Calculated properties

| compound | system | functional | remark | result |
|---|---|---|---|---|
| amorphous SiO2 film surface carrying 4.1 fluorine atoms per nm² | etch step (*O)2SiF2 + F(g) → (*O)SiF3 + *O• (F• breaking the Si-O back bond, from the Si side), initial bond lengths at one Si site: Si–F 1.56 and 1.58 Å, Si–O 1.60 and 1.61 Å, cell area 1.45 nm² | HSE06-D3(BJ)//r²SCAN+rVV10 with a CCSD(T) cluster correction | not checked against measurements; one patch of a glass that a learned potential made; one site of one small amorphous model; the surface is metastable, as it has a lower form | adsorption energy before reaction (negative if bound) 0.05 eV; reaction energy (from the separated reactants to the product) -0.27 eV |
| β-Si3N4(0001) with 6.0 NH2 and 6.0 NH per nm² | etch step (*N)2(*NH)Si(CH3) + HCl(g) → (*N)2(*NH)SiCl + CH4(g) (HCl replacing CH3), 1.50 nm² cell | HSE06-D3(BJ)//r²SCAN+rVV10 with a CCSD(T) cluster correction | not checked against measurements; a proton is already shared or passed in the adsorbed state | adsorption energy before reaction (negative if bound) -0.86 eV |
| bare Si(001)-2×1 surface | reaction SnH4(g) → SnH3* + H* (dissociative adsorption) at the two atoms of one dimer (bare Ge and bare Ge), 2.36 nm² simulation cell | r²SCAN+rVV10 | not checked against measurements | adsorption energy before reaction (negative if bound) -0.70 eV |
| bare Ge(100), with buckled dimers (p(2×2)) | reaction ZnEt2 → ZnEt* + Et* (dissociative adsorption), 1.28 nm² simulation cell | HSE06-D3(BJ)//r²SCAN+rVV10 | not checked against measurements | adsorption energy before reaction (negative if bound) -0.91 eV; reaction energy (from the separated reactants to the product) -2.46 eV; reaction energy (from the separated reactants to the product, at the best site found) -2.53 eV |
| bare α-Al2O3 surface with (0001) orientation | reaction Si2Cl6 → SiCl3* + SiCl3* (dissociative adsorption; SiCl3 = trichlorosilyl), 1.37 nm² simulation cell | rev-vdW-DF2//r²SCAN+rVV10 | not checked against measurements | adsorption energy before reaction (negative if bound) -0.85 eV; reaction energy (from the separated reactants to the product) -2.38 eV |
| clean GaAs(001) beta2(2x4) | reaction AsH2C(CH3)3(g) → AsHC(CH3)3* + H* (dissociative adsorption) at the two atoms of one dimer (bare As and bare As), one of the top dimers, in-plane cell area 2.55 nm² | r²SCAN+rVV10 | not checked against measurements; the adsorbed state is at another site | adsorption energy before reaction (negative if bound) -1.16 eV |
| bare AlN(10-10) | etch step *AlCl2 + Cl2(g) → *AlCl2-Cl + Cl (on 1 Al and 1 N), where Cl is shared with Al (Cl2 splitting its Cl-Cl bond; once the site has reacted with 2 Cl2), 0.93 nm² cell | HSE06-D3(BJ)//r²SCAN+rVV10 | not checked against measurements | adsorption energy before reaction (negative if bound) -1.07 eV |
| uncovered (110) surface of TiO2 in the rutile structure | etch step CHF3(g) → CHF2 (on 1 O and 1 Ti) + F (on 1 Ti) (CHF3 breaking its C-F bond), in-plane supercell area: 1.15 nm2 | r²SCAN+rVV10 | not checked against measurements; sensitive to the slab's thickness | adsorption energy before reaction (negative if bound) -0.67 eV; reaction energy (from the separated reactants to the product) -1.88 eV |